| formula | symmetry | system | method | remark | result |
|---|---|---|---|---|---|
| electron-impact ion-pair formation from gas-phase CF₃NF₂ giving NF₂CF₂⁺ and F⁻ | - | parent molecule: pentafluoromethylamine | ωB97M-V//ωB97X-D3(BJ) | not checked against measurements | thermochemical threshold energy at 0 K 10.69 eV |
| one Co atom filling a monovacancy 3.8 Å beneath the Ir(100) surface | - | - | r²SCAN+rVV10 on rescaled rev-vdW-DF2 geometries | the same calculation in rev-vdW-DF2 missed its lab check on pure metals; the real surface reconstructs, unlike this one | substitution energy (Co taken from ferromagnetic solid Co, Ir returned to solid Ir) 0.17 eV |
| HF attack on an In(OH)₂(H₂O)-AsH₂ cluster representing InAs with In–As bond rupture in aqueous medium | - | 3 additional explicit waters, etchant concentration 1 mol/L, via initial coordination of the entering group to the metal | LC-ωPBE-D3(BJ)/SMD//B3LYP-D4 | this method missed its lab check; no saddle was found, so a constrained structure stands in for it; includes the metal's uptake of water; the metal may hold too few waters | Gibbs energy of the first transition state relative to the separated reactants (In-F forms, 25 °C) 15.3 kJ/mol |
| Ta3N5 | Cmcm | interstitial Cu, with the pure elements as reservoirs | HSE06 | a lower state may be missing; not checked against measurements | formation energy with Fermi level in mid gap 0.17 eV; most stable charge with Fermi level in mid gap 1 e; formation energy with Fermi level at valence band top (charge +3) -1.63 eV; formation energy with Fermi level at valence band top (charge +2) -1.52 eV; formation energy with Fermi level at valence band top (charge +1) -0.96 eV |
| gas-phase dissociative ionization e⁻ + Hf(OMe)4(NCMe) → Hf(OMe)4⁺ + MeCN + 2 e⁻ | - | NCMe: acetonitrile | r²SCAN-D4//ωB97X-D3(BJ) | not checked against measurements | thermochemical threshold energy at 0 K 9.07 eV |
| cristobalite-like GeSe2 | I-42d | La on Ge's site | r²SCAN+rVV10 with HSE06 band edges | this method missed its lab check | highest stable charge 1 e; lowest stable charge -1 e |
| monoclinic HfO2 | P21/c | F on O's site next to Ti on Hf's site, in its lowest form at each charge | HSE06 | not checked against measurements | change in formation energy at a hydrostatic volume change of -1.5% (charge +1, Fermi level at the valence band top) -104 meV; change in formation energy at a hydrostatic volume change of +1.5% (charge +1, Fermi level at the valence band top) 85 meV; change in formation energy at -2% biaxial strain in the (001) plane (charge +1, Fermi level at the valence band top) -297 meV; change in formation energy at +2% biaxial strain in the (001) plane (charge +1, Fermi level at the valence band top) 167 meV; change in formation energy at -1% strain under uniaxial stress along [100] (charge +1, Fermi level at the valence band top) -54 meV; change in formation energy at +1% strain under uniaxial stress along [100] (charge +1, Fermi level at the valence band top) 51 meV |
| SnF₄(001) | - | reaction Sn(acac)3* + F* + Sn(acac)2(g) → Sn(acac)4* + SnF(acac)(g) at a top Sn atom (originally bonded to 6 F), 1.65 nm² supercell | HSE06-D3(BJ)//r²SCAN+rVV10 | not checked against measurements; a state is an ion pair, not a neutral adsorbed molecule; a state may be metastable; crowded by its periodic images | reaction energy of the ligand's uptake -0.08 eV |
| B2 AuZn | Pm-3m | (111) top surface, current in that plane and perpendicular to [10-1], single crystal with fully diffuse surfaces | r²SCAN + a Boltzmann size-effect model | not checked against measurements; its bulk resistivity comes from a calculation that missed its lab check; the phonons aren't converged; the lattice has imaginary phonons at 295 K in one or more functionals | thin-film resistivity at 295 K (5 nm thick) 19.3 μΩ cm; thin-film resistivity at 295 K (10 nm thick) 14.8 μΩ cm; thin-film resistivity at 295 K (20 nm thick) 12.5 μΩ cm |
| the gas-phase dissociation Ni(CO)2(py)⁺ → Ni(CO)(py)⁺ + CO | - | py: pyridine | ωB97M-V//ωB97X-D3(BJ) | not checked against measurements; far from the other functionals; the double hybrid and the other functionals disagree | dissociation energy at 0 K 0.80 eV |
| AgZr₅Sb₃ | P6₃/mcm | - | r2SCAN | - | lattice constant a 8.708 Å; lattice constant c 5.880 Å |
| gaseous WCl(NH2) | - | name: amidochlorotungsten | binary-encounter-Bethe (BEB) theory on Hartree-Fock orbitals with an ωB97M-V threshold | not checked against measurements; Hartree-Fock's electronic state may differ from DFT's; a ground state's spin is unsure | peak total electron-impact ionization cross section 11.3 Å²; electron energy at the peak of the ionization cross section 68 eV |